formula, space group, case, functional, remark, surface energy [J/m²]
ordered PbS0.2Se0.6Te0.2, "I4mm, No. 107", "(100) facet, d_slab = 4.3 Å", PET-OMat-S (machine-learned potential), -, 0.2
ordered Ga0.5Al0.5N, "Pna21, No. 33", "(010) facet, d_slab = 15.7 Å", revTPSS, doubtful: it includes the strain energy of another functional's geometry, 2.1
Ni7Cu3, C2/m, "(100) surface, 12.3 Å film", PBEsol, -, 2.4
Ag2 Cu1 Sn1 Te4, "I-42m, No. 121", "(100) facet, d_slab = 12.2 Å", HISS, doubtful: it includes the strain energy of another functional's geometry, 0.5
Ca1 I1 N1 Sr1, "R-3m, No. 166", "(11-20) facet, d_slab = 9.6 Å", PBEsol+D3(BJ), doubtful: it includes the strain energy of another functional's geometry, 1.0
Ga1 Ir1 Ti1 Zn1, "F-43m, No. 216", "(110) facet, d_slab = 6.5 Å", PBEsol, -, 1.7
PtAg5, P-62m, "(10-10) surface, 12.8 Å film", r2SCAN+SOC, doubtful: it includes the strain energy of another functional's geometry, 1.1
ordered In0.5Ga0.5As, "P-4m2, No. 115", "(100) facet, d_slab = 18.7 Å", r2SCAN+D3(BJ)-ATM, -, 0.7